With r2SCAN, we obtain for monoclinic ScInTeSe in Pm (superlattice, 2/2 stacking) an enthalpy of formation of -1.15 eV atom⁻¹.

With BLYP, we obtain for IrGa2 in C2/m an average DOS within approximately ±0.4 eV of the Fermi level of 0.275 states/eV per atom.

With PBEsol, we obtain for tetragonal Sr2Au3Al4As in P-4m2 an enthalpy of formation of -0.64 eV atom⁻¹.

With rVV10, we obtain for a sheet of VSe2H (two layers, parallel, Se over Se) a binding energy per unit area between the two layers of 0.330 J m⁻².

With HSE06, we obtain for orthorhombic Sn3Ge3S2Se2Te2 in Pmm2 (superlattice, 1/1 stacking) an enthalpy of formation of -0.18 eV atom⁻¹.

Calculations on orthorhombic Mg2Pd3Au3 in Pmm2 (superlattice, 1/1 stacking) with PET-OMat-S (machine-learned potential) yield a Hill-averaged shear modulus G_H of 34.15 GPa, an aggregate Young's modulus Y (VRH) of 93.44 GPa, a maximum zone-centre phonon frequency ω_max of the modelled cell of 236.9 cm^-1, a Poisson's ratio (Voigt–Reuss–Hill average) of 0.368, a v_L (polycrystal) of 3.708 km/s and a polycrystalline transverse sound velocity of 1.693 km/s.

Calculations on monoclinic BaSiGe in P2/m (superlattice, 1/1 stacking) with WC yield a theoretical electronic band gap of 0.00 eV.

With PBEsol, we obtain for SrMg3Ag2 in P6/mmm an average DOS within approximately ±0.4 eV of the Fermi level of 0.524 states/eV per atom.